First-principles data

According to Eliashberg theory (on r2SCAN's linear response, with PBEsol's spin-orbit correction), tetragonal Au4Be3 in I4/mmm (spin-orbit: if heavy) has a r2SCAN superconducting coherence length in the clean limit, including any spin-orbit correction of 1715 nm and a product λ⟨ω²⟩ of EPC constant and mean square phonon frequency in r2SCAN, with any SOC correction of 278 meV².
At the Eliashberg theory (on r2SCAN's linear response, with PBEsol's spin-orbit correction) level, Ca5Y2Te7 in I4/mmm (spin-orbit: if heavy) shows a r2SCAN superconducting coherence length in the clean limit, including any spin-orbit correction of 174 nm, a relative width of the superconducting gap distribution on the Fermi surface in r2SCAN, with any spin-orbit coupling correction of 159 % and a product λ⟨ω²⟩ of EPC constant and mean square phonon frequency in r2SCAN, with any SOC correction of 58 meV².
At the Eliashberg theory (on r2SCAN's linear response, with PBEsol's spin-orbit correction) level, Pb in P63/mmc (spin-orbit: if heavy) shows a r2SCAN superconducting coherence length in the clean limit, including any spin-orbit correction of 27 nm, a relative width of the superconducting gap distribution on the Fermi surface in r2SCAN, with any spin-orbit coupling correction of 15 % and a product λ⟨ω²⟩ of EPC constant and mean square phonon frequency in r2SCAN, with any SOC correction of 55 meV².
According to Eliashberg theory (on r2SCAN's linear response, with PBEsol's spin-orbit correction), tetragonal HfNb2Cu in P4_2/mmc has a r2SCAN superconducting coherence length in the clean limit, including any spin-orbit correction of 17 nm, a product λ⟨ω²⟩ of EPC constant and mean square phonon frequency in r2SCAN, with any SOC correction of 238 meV² and a r2SCAN logarithmically averaged phonon energy ħω_log, with the spin-orbit coupling correction if any of 12.9 meV.
According to Eliashberg theory (on r2SCAN's linear response, with PBEsol's spin-orbit correction), orthorhombic ScHf2N2 in Immm has a r2SCAN superconducting coherence length in the clean limit, including any spin-orbit correction of 108 nm, a product λ⟨ω²⟩ of EPC constant and mean square phonon frequency in r2SCAN, with any SOC correction of 750 meV² and a r2SCAN logarithmically averaged phonon energy ħω_log, with the spin-orbit coupling correction if any of 24.8 meV.
According to Eliashberg theory (on r2SCAN's linear response, with PBEsol's spin-orbit correction), orthorhombic ScTe3 in Cmcm (spin-orbit: if heavy) has a r2SCAN superconducting coherence length in the clean limit, including any spin-orbit correction of 1580 nm and a product λ⟨ω²⟩ of EPC constant and mean square phonon frequency in r2SCAN, with any SOC correction of 78 meV².
At the Eliashberg theory (on r2SCAN's linear response, with PBEsol's spin-orbit correction) level, LiAuIn in P63/mmc (spin-orbit: if heavy) shows a r2SCAN superconducting coherence length in the clean limit, including any spin-orbit correction of 2487 nm and a product λ⟨ω²⟩ of EPC constant and mean square phonon frequency in r2SCAN, with any SOC correction of 105 meV².
According to Eliashberg theory (on r2SCAN's linear response, with PBEsol's spin-orbit correction), rhombohedral tungsten diboride (WB2) in R-3m (spin-orbit: if heavy) has a r2SCAN superconducting coherence length in the clean limit, including any spin-orbit correction of 267 nm, a relative width of the superconducting gap distribution on the Fermi surface in r2SCAN, with any spin-orbit coupling correction of 57 % and a product λ⟨ω²⟩ of EPC constant and mean square phonon frequency in r2SCAN, with any SOC correction of 1091 meV².
At the Eliashberg theory (on r2SCAN's linear response, with PBEsol's spin-orbit correction) level, tetragonal HfNb2C3 in P4/nmm (spin-orbit: if heavy) shows a r2SCAN superconducting coherence length in the clean limit, including any spin-orbit correction of 34 nm, a relative width of the superconducting gap distribution on the Fermi surface in r2SCAN, with any spin-orbit coupling correction of 68 % and a product λ⟨ω²⟩ of EPC constant and mean square phonon frequency in r2SCAN, with any SOC correction of 1261 meV².
According to Eliashberg theory (on r2SCAN's linear response, with PBEsol's spin-orbit correction), LuZrCdTl5 in P4/mmm (spin-orbit: if heavy) has a r2SCAN superconducting coherence length in the clean limit, including any spin-orbit correction of 473 nm and an electron–phonon coupling constant times mean square phonon energy of 51 meV².
At the Eliashberg theory (on r2SCAN's linear response, with PBEsol's spin-orbit correction) level, CuTe in P-3m1 (spin-orbit: if heavy) shows a r2SCAN superconducting coherence length in the clean limit, including any spin-orbit correction of 2178 nm and a product λ⟨ω²⟩ of EPC constant and mean square phonon frequency in r2SCAN, with any SOC correction of 58 meV².
According to Eliashberg theory (on r2SCAN's linear response, with PBEsol's spin-orbit correction), CaYIr3Ga in R3m (spin-orbit: if heavy) has a r2SCAN superconducting coherence length in the clean limit, including any spin-orbit correction of 19 nm, a relative width of the superconducting gap distribution on the Fermi surface in r2SCAN, with any spin-orbit coupling correction of 41 % and a product λ⟨ω²⟩ of EPC constant and mean square phonon frequency in r2SCAN, with any SOC correction of 145 meV².
According to Eliashberg theory (on r2SCAN's linear response, with PBEsol's spin-orbit correction), tetragonal TaNb2Se in P4/nmm (spin-orbit: if heavy) has a r2SCAN superconducting coherence length in the clean limit, including any spin-orbit correction of 56 nm, a relative width of the superconducting gap distribution on the Fermi surface in r2SCAN, with any spin-orbit coupling correction of 106 % and a product λ⟨ω²⟩ of EPC constant and mean square phonon frequency in r2SCAN, with any SOC correction of 211 meV².
According to Eliashberg theory (on r2SCAN's linear response, with PBEsol's spin-orbit correction), TaTcSi in Pnma has a r2SCAN superconducting coherence length in the clean limit, including any spin-orbit correction of 73 nm, a product λ⟨ω²⟩ of EPC constant and mean square phonon frequency in r2SCAN, with any SOC correction of 219 meV² and a r2SCAN logarithmically averaged phonon energy ħω_log, with the spin-orbit coupling correction if any of 13.1 meV.
According to Eliashberg theory (on r2SCAN's linear response, with PBEsol's spin-orbit correction), Rh2Te in I4/mmm (spin-orbit: if heavy) has a r2SCAN superconducting coherence length in the clean limit, including any spin-orbit correction of 4184 nm, a relative width of the superconducting gap distribution on the Fermi surface in r2SCAN, with any spin-orbit coupling correction of 262 % and a product λ⟨ω²⟩ of EPC constant and mean square phonon frequency in r2SCAN, with any SOC correction of 66 meV².
According to Eliashberg theory (on r2SCAN's linear response, with PBEsol's spin-orbit correction), trigonal PdPtTe2 in P-3m1 (spin-orbit: if heavy) has a r2SCAN superconducting coherence length in the clean limit, including any spin-orbit correction of 149 nm, a relative width of the superconducting gap distribution on the Fermi surface in r2SCAN, with any spin-orbit coupling correction of 34 % and a product λ⟨ω²⟩ of EPC constant and mean square phonon frequency in r2SCAN, with any SOC correction of 76 meV².